{"formula": "Y3Sc2Si3", "sg": "No. 193", "xc": "r²SCAN, from the Fermi surface", "mean plasma frequency [eV]": 1.86}
{"formula": "Ca2PdH5", "sg": "Cmmm", "xc": "r²SCAN+rVV10, from the Fermi surface", "mean plasma frequency [eV]": 1.98}
{"formula": "CsCo2As2", "sg": "No. 139", "xc": "r²SCAN, from the Fermi surface", "mean plasma frequency [eV]": 3.02}
{"formula": "D019 Fe3Sn", "sg": "No. 194", "xc": "r²SCAN, from the Fermi surface", "mean plasma frequency [eV]": 5.14}
{"formula": "La4Pt2Au", "sg": "No. 122", "xc": "PBEsol, from the Fermi surface", "mean plasma frequency [eV]": 1.75}
{"formula": "CaPtAl", "sg": "No. 62", "xc": "r²SCAN, from the Fermi surface", "mean plasma frequency [eV]": 4.15}
{"formula": "Ta3Au7Cd6", "sg": "P4/mmm", "xc": "a sum over the Fermi surface (r²SCAN on LDA's structure, without spin-orbit coupling)", "mean plasma frequency [eV]": 5.30, "lowest plasma frequency of any direction [eV]": 2.46, "highest plasma frequency of any direction [eV]": 6.26, "root-mean-square Fermi velocity [10⁵ m/s]": 7.86, "resistivity times mean free path [10⁻¹⁶ Ω m²]": 14.5, "resistivity times mean free path, along the best axis [10⁻¹⁶ Ω m²]": 10.6}
{"formula": "Os2Be", "sg": "No. 139", "xc": "PBEsol, from the Fermi surface", "mean plasma frequency [eV]": 6.39}
{"formula": "Y3RuI3", "sg": "P21/m", "xc": "r²SCAN+rVV10, from the Fermi surface", "mean plasma frequency [eV]": 0.85}
{"formula": "Zr3P", "sg": "No. 82", "xc": "r²SCAN, from the Fermi surface", "mean plasma frequency [eV]": 1.43}
{"formula": "RhGa3", "sg": "No. 63", "xc": "r²SCAN+D4, from the Fermi surface", "mean plasma frequency [eV]": 4.39}
{"formula": "Sr5In3", "sg": "I4/mcm", "xc": "r²SCAN+rVV10, from the Fermi surface", "mean plasma frequency [eV]": 2.01}